Calculated properties

r2SCAN+rVV10//rev-vdW-DF2 gives the reaction TiCl4* → TiCl3* + Cl* on Si-terminated C54-TiSi2(111) precovered with 8.8 CH3 per nm² (1.36 nm² cell) (remark: the same calculation in rev-vdW-DF2 missed its lab check on clean surfaces' barriers; the surface itself rearranges; may include a further rebuilding of the surface) a transition-state energy relative to the gas-phase reactant of 0.87 eV.

r²SCAN gives the phosphorus-oxygen pair (P(Si)–O(i)) in 4H-silicon carbide in P6_3mc, hexagonal (4H polytype, charge -1, Cs symmetry, local vibrational mode: the 2nd highest of 5, mostly of atoms other than the defect's O and P, in a phonon gap) (remark: its lab check passed, but had no case like this) a ν_harm(¹⁸O) − ν_harm(¹⁶O) for isotopic substitution of the defect O of -1.9 cm⁻¹ and a harmonic wave-number shift on replacing ¹²C by ¹³C at a nearby C of -6.3 cm⁻¹.

r2SCAN + defect scattering theory predicts that the oxygen-vacancy pair (O(i)–V(Li)) in LiAl3 in Pm-3m, cubic (remark: not checked against measurements; probably only metastable against splitting into two defects) has a dilute-limit defect resistivity per at.% of 7.58 μΩ cm per at.%.

r2SCAN with semicore states gives a Zn atom (bonded to 4 O at 1.92 to 2.09 Å) in non-crystalline In–Ga–Zn oxide with [In]:[Ga]:[Zn] = 5:1:6 (defect-free, quenched sample 7) (remark: such values missed their lab check; a learned potential made the glass; the sign means little, as η is near 1) a C_Q(⁶⁷Zn) of -22.2 MHz.

PBEsol gives the band of the O-H stretch of OH bonded to Zr (the highest in wavenumber of 3 such; one mode per cell) at the reacting site before the step Zr-O-H* + Hf(NMe2)4 → Zr-O-Hf(NMe2)3* + HNMe2 (earlier: ZrCl4 binds at O-H and loses Cl as HCl, then H2O replaces the grafted group's Cl with OH, releasing HCl (three times)) on α-cristobalite SiO2(101) slab bearing 4.9 single silanols (≡Si-OH) per square nanometer of surface (1.6 nm² cell) (remark: not checked against measurements; rough, from few k-points) an infrared intensity per cell, sum of the two in-plane polarizations of 76 km/mol.

a mean-field microkinetic model on RPBE//rev-vdW-DF2 (worse than guessing on published processes) gives thermal ALD of tungsten on W(110) with WOCl4 as the precursor, followed by O2 and then NH3 (doses: 10 Pa for 2 s then 100 Pa for 10 s then 100 Pa for 10 s, with 5 s purges) (remark: this model missed its lab check; saturation is unsure, as dense layers rebuild the surface; no growth of W, with solid WO3 favoured; that may be false, as this functional puts deposition too far uphill) a net W gain per ALD cycle at a substrate temperature of 100 °C of 0.00 atoms/nm², a net W gain per ALD cycle at a substrate temperature of 200 °C of 0.00 atoms/nm² and a net W gain per ALD cycle at a substrate temperature of 300 °C of 0.00 atoms/nm².

LAK on r2SCAN geometries gives a Zn atom (bonded to 4 O; 3.19 Å from the defect) at an O vacancy (charge +2; the missing O was bonded to 1 Ga and 3 Zn; nearest metals Zn at 2.3 Å, Zn at 2.5 Å, Zn at 2.6 Å, Ga at 2.8 Å and Zn at 3.2 Å) in non-crystalline In–Ga–Zn oxide with [In]:[Ga]:[Zn] = 1:3:6 (remark: such values missed their lab check; a learned potential made the glass; includes a lasting rearrangement of the glass) a C_Q(⁶⁷Zn) of 21.1 MHz.

RPBE predicts that CdSe (cadmium selenide) in P6_3mc, hexagonal (wurtzite structure, in tension along [0001], other stresses relaxed) (remark: the same calculation in r2SCAN missed its lab check) has an ideal tensile strength σ_ideal at the first Cauchy stress maximum of 5.32 GPa.

PBEsol on rescaled RPBE geometries gives Br migration by the interstitial mechanism in Co in Fm-3m (ferromagnetic, on the way Br takes a site of Co and pushes that atom out) (remark: not checked against measurements; the small cell strains the interstitial, raising its energy; the small cell strains the saddle, raising its energy) a migration barrier for 3D diffusion without ZPE correction of 0.88 eV and an energy barrier to diffusion in 3D with zero-point vibrational energy from RPBE of 0.85 eV.

ωB97M-V/C-PCM//B3LYP-D4 gives the aqueous oxidation of the Si-H bond of SiH2(GeH3)-H (a cluster model of SiGe) by H2SO5 (3 further explicit waters, etchant at 1 mol/L, its parts already together, one-step oxidation) (remark: this method missed its lab check) a ΔG_RC relative to isolated reactants (T = 25 °C) of 38.0 kJ/mol and a relative free energy of the product complex (PC) at 25 °C, with the sum of the isolated reactants set to zero of -394.4 kJ/mol.

LAK on r2SCAN geometries predicts that an O atom (bonded to 1 In, 2 Ga and 1 Zn at 1.90 to 2.19 Å) in amorphous In-Ga-Zn oxide (In:Ga:Zn = 1:2:1) (defect-free, quenched sample 8) (remark: such values missed their lab check; a learned potential made the glass) has a ¹⁷O quadrupolar coupling constant C_Q of -1.09 MHz.

PBEsol predicts that (Ca, Nb)-codoped GaN in the rocksalt structure (33.3% and 16.7% of cation sites, respectively) (stress-free, one quasi-random Ga24Ca16Nb8N48 cell) (remark: not checked against measurements) has a lattice constant a of 4.559 Å.

RPBE gives Ge at the coincidence interface of Mo(110) with Ti-terminated TiN(111) (one solute atom per 0.98 nm², matched at 14:13 surface cells, rotated by 0.8°, TiN strained by 0.2% and -2.7%) (remark: the same calculation in r2SCAN missed its lab check; an idealized interface, with no sites tried inside the TiN) a Δ(2γ_int) per solute atom in the Rice-Wang model, solute on the Mo fracture surface (negative = embrittling) of -0.98 eV.

PBEsol on HSE06 geometries gives gallium-site copper (Cu(Ga)) in zinc blende gallium phosphide (charge -1, spin 1/2, about C1 symmetry, nucleus: Cu with 4 P at 2.29 to 2.30 Å, part of the defect and with the most spin) (remark: transition-metal guests' couplings missed their lab check; much of the isotropic part may be the PAW potential's error; the orbital term is left out, and may be large) an A_iso(⁶³Cu) of -42.5 MHz.

r2SCAN with semicore states gives an In atom (bonded to 6 O at 2.11 to 2.44 Å) in amorphous InZnO_x (In/Zn = 5/1) (defect-free, quenched sample 7) (remark: such values missed their lab check, which had only other elements; a learned potential made the glass) a quadrupole coupling constant C_Q of ¹¹⁵In of -199 MHz.

r2SCAN+rVV10 gives (Ge, Ti) co-doped monoclinic ZrO2 (P21/c) with 6.25% Ge and 6.25% Ti on the cation sites (stress-free, one quasi-random Zr28Ge2Ti2O64 cell) a monoclinic angle β of 98.6 degrees and a volume/cation of 34.58 Å3.

r2SCAN molecular dynamics gives the recoil ejection of F from the surface of Si0.5Ge0.5(100)-(2×1), with one H on each dimer atom, then modified (added HF: 3.3 per nm²) (kick along the outward normal to the F atom, which has 1 F-Si bond to the surface and is outermost, 1.22 nm² cell at 0 K, one trajectory after a recoil of 8.195 eV) a net upward shift of the fluorine atom 6.14 fs into the trajectory of 0.54 Å, a net upward shift of the fluorine atom 13.36 fs into the trajectory of 1.06 Å, a net upward shift of the fluorine atom 22.06 fs into the trajectory of 1.58 Å, a net upward shift of the fluorine atom 31.06 fs into the trajectory of 2.01 Å, a net upward shift of the fluorine atom 44.56 fs into the trajectory of 2.54 Å and a net upward shift of the fluorine atom 59.56 fs into the trajectory of 3.03 Å.

r²SCAN predicts that an O atom (bonded to 2 In and 1 Zn; 3.33 Å from the defect) at an O vacancy (charge +2; the missing O was bonded to 2 In, 1 Ga and 1 Zn; nearest metals Zn at 2.3 Å, Ga at 2.3 Å, In at 2.4 Å, In at 2.4 Å and Zn at 3.7 Å) in amorphous InGaZnO4 (cooled at 3 K/ps) (remark: such values missed their lab check; a learned potential made the glass) has a ¹⁷O quadrupolar coupling constant C_Q of 3.82 MHz and an electric-field-gradient (EFG) asymmetry η of 0.46.

HSE06 on r2SCAN geometries gives the recoil ejection of Al from the surface of (10-10) face of AlN with no adsorbed species (kick 25° from the outward normal at a random open azimuth to the Al atom, which has 3 Al-N bonds to the surface and lies 0.21 Å below the highest atom, 0.93 nm² cell at 0 K) (remark: not checked against measurements) an energy to remove a neutral Al atom to infinity without relaxation of 11.79 eV.

r2SCAN ΔSCF gives Ge on Al's site next to Y on Al's site in α-Al2O3 in R-3c (charge -1, atom: O with 2 Al at 1.80 to 1.92 Å, 1 Y at 2.05 Å and 1 Ge at 2.16 Å, 2.0 Å from the defect) (remark: such values missed their lab check) an O 1s XPS chemical shift relative to the defect-free host of -1.37 eV, an O 1s initial-state CLS vs. defect-free bulk of -0.89 eV and a final-state term of the O 1s CLS (referenced to the defect-free bulk) of -0.48 eV.

r²SCAN predicts that one additional C atom incorporated in an amorphous W2C matrix (in one cell, at the highest saddle of the easiest endless path, with nearby atoms W 1.92, W 1.92, W 2.07, W 2.13 Å away) (remark: a learned potential made the glass) has a C Bader charge of -1.33 e, an approximate V̄_C per atom of 9.8 Å3 and a largest single-atom displacement in the host matrix (species: W) of 0.32 Å.

G0W0@ωB97X-D3(BJ)//ωB97X-D3(BJ) gives gaseous Ta(O)H (name: hydridooxotantalum) (remark: not checked against measurements; a ground state's spin is unsure) a binding energy of the occupied level numbered 7 from the HOMO, degenerate sets counted once of 27.3 eV.

transition-state theory with Eckart tunneling on r2SCAN-D4//ωB97X-D3(BJ) predicts that the gas-phase abstraction Rh(EtCp)(cod) + H → Rh(cyclo[C(CHCH3)CHCHCHCH])(cod) + H2 (cod: 1,5-cyclooctadiene) (remark: not checked against measurements) has a log₁₀ of the second-order rate constant (cm³ molecule⁻¹ s⁻¹) in the infinite-pressure limit at 100 °C of -9.1, a log₁₀ of the second-order rate constant (cm³ molecule⁻¹ s⁻¹) in the infinite-pressure limit at 200 °C of -9.3, a log₁₀ of the second-order rate constant (cm³ molecule⁻¹ s⁻¹) in the infinite-pressure limit at 300 °C of -9.5 and a log₁₀ of the second-order rate constant (cm³ molecule⁻¹ s⁻¹) in the infinite-pressure limit at 400 °C of -9.6.

RPBE//r2SCAN+rVV10 gives the ligand transfer F* + AlCl(CH3)2 → Cl* + AlF(CH3)2, which hands Cl to a top Mg atom (originally bonded to 5 F) on MgF2 (110) (1.58 nm² cell) (remark: r2SCAN+rVV10 missed its lab check on barriers; no saddle was found; the ligand ends on another atom) a barrier height measured from the adsorbed state of 1.19 eV.

r2SCAN+rVV10 gives SnS2 (tin disulfide) in P-3m1, trigonal (1T polytype, in shear on (0001) along [-1100], other stresses relaxed) (remark: the indices depend on the axes' setting, which may be turned 180° about c from the usual one) an energy increase ΔE relative to the unsheared crystal at 14% shear strain of 12.5 meV per atom and an energy increase ΔE relative to the unsheared crystal at 17.5% shear strain of 16.8 meV per atom.

rev-vdW-DF2 predicts that the reaction Cu(P(CH3)3)Cp(g) + 1/3 NH3(g) → Cu(s) + CpH(g) + P(CH3)3(g) + 1/6 N2(g) (remark: this method missed its lab check, putting depositions too far uphill) has a ΔE_rxn (electronic) of -0.08 eV, a ΔG_rxn (200 °C, each gas at 1 bar) of -0.66 eV, a ΔG_rxn (300 °C, each gas at 1 bar) of -0.76 eV and a ΔG_rxn (400 °C, each gas at 1 bar) of -0.86 eV.

RPBE on rescaled r2SCAN geometries gives one additional Cl atom incorporated in an amorphous TiSi matrix (mean over cells, without zero-point energy) (remark: not checked against measurements; one hop may have a higher saddle; a saddle's energy may be too low, if the glass itself settled; an unconverged hop may be higher; for H in metallic glasses such barriers are mostly above the measured ones; a learned potential made the glass) an activation energy for permeation per atom relative to Cl2 gas of 2.47 eV.

HSE06 predicts that interstitial H near the interface of orthorhombic HfO2(100) on amorphous SiO2 (1.8 Å into the amorphous SiO2 from interface 1, bonded to 1 O at charge +1, bonded to 1 Si at charge -1) (remark: one site in one model; this method missed its lab check; includes rebonding) has a mass-weighted distortion ΔQ (+1/-1) of 7.9 amu^½ Å.

LAK on r2SCAN geometries predicts that a Zn atom (bonded to 4 O; to 5 O without the defect; 2.64 Å from the defect) at interstitial H (charge -1; as H on metal; nearest metals Zn at 1.8 Å, Zn at 1.8 Å, Zn at 2.6 Å, Zn at 2.8 Å and Zn at 2.8 Å) in amorphous Ga-Zn oxide (Ga:Zn = 1:5) (remark: such values missed their lab check; a learned potential made the glass; usually not the lowest form at this charge; the sign means little, as η is near 1) has a C_Q(⁶⁷Zn) of 28.7 MHz.

r²SCAN predicts that Al_i at the core of the undissociated screw dislocation in Si (silicon) in Fd-3m, cubic (Burgers vector 1/2⟨110⟩, line along ⟨110⟩, core structure: glide set, reconstructed with a double period, one defect per 15.4 Å of line) (remark: this method missed its lab check) has a defect–dislocation binding energy at midgap E_F, q = 0 at the core and q = +1 in the bulk, positive for attraction of 1.34 eV and an E_b to the dislocation (q = +1, E_b > 0 attractive) of 1.15 eV.

transition-state theory on PBEsol with r2SCAN+rVV10's prefactor gives a single Bi atom adsorbed on Au(100) (remark: the same calculation in r2SCAN+rVV10 missed its lab check on barriers) a single-path hopping rate in the most favourable direction at 25 °C of 0.0042 s⁻¹, a single-path hopping rate in the most favourable direction at 100 °C of 3.6 s⁻¹, a single-path hopping rate in the most favourable direction at 250 °C of 7900 s⁻¹ and a single-path hopping rate in the most favourable direction at 400 °C of 570000 s⁻¹.

PBEsol (partly with r2SCAN force constants) + T-matrix and Boltzmann transport gives indium-site nickel (Ni(In)) in bixbyite indium oxide (S6-symmetric In site, charge -1, 2 unpaired electrons, no free-carrier scattering, 1e20 defects/cm³) (remark: the same calculation in r2SCAN missed its lab check on dopants that give free carriers; the defect's scattering is probably a little low; leaves out scattering by the defect's spin or reorientation) a lattice thermal conductivity suppression (1 − κ_L/κ_L,0) at 300 K of 4.1 % and a 1/κ_defective − 1/κ_pristine at 300 K of 3.4 m K/kW.